{"compound": "gaseous La(allyl)3⁻", "system": "doublet, anion of: tris(allyl)lanthanum", "method": "ωB97X-D3(BJ)", "shortest La–C bond length (central atom to ligand) [Å]": 2.731, "longest center-to-ligand La–C distance [Å]": 2.815, "smallest allyl-La-allyl angle [degrees]": 118, "largest allyl-La-allyl angle [degrees]": 122}